First-principles data

Crystal; Space group; System; Functional; Result
TaWB2; Pmc21, no. 26; -; r2SCAN meta-GGA; "volume-normalised absorption cross-section of a small spherical particle in water over 400–700 nm 15 μm²/μm³; volume-normalised absorption cross-section of a small spherical particle in water over 700–1350 nm 4.6 μm²/μm³"
Rb2SnBr4; Cmmm, no. 65; -; r2SCAN+rVV10 shifted to the HSE06 gap; "lowest photon energy with direct absorption coefficient α_dir ≥ 1 μm⁻¹ 3.71 eV; calculated excess of the optical onset over the energy gap 0.34 eV; lowest photon energy with direct absorption coefficient α_dir ≥ 10 μm⁻¹ 4.37 eV; direct optical absorption coefficient α at λ = 589 nm 0.00 per μm; ideal PCE at 0.5 μm absorber thickness (direct transitions only) 0.5 %"
Ba6RhSb2; P-62m, no. 189; 121Sb Mössbauer effect; r2SCAN+rVV10; "Sb isomer shift δ (vs. InSb) 1.20 mm/s; e²qQ for Sb 1.03 mm/s; main component V_zz of the EFG tensor at Sb -2.35 ×10²¹ V/m²; antimony electric field gradient (EFG) asymmetry parameter 0.00"
Sc3SiN; P4/mbm, no. 127; -; r2SCAN meta-GGA; net magnetic moment μ 0.15 Bohr magnetons per atom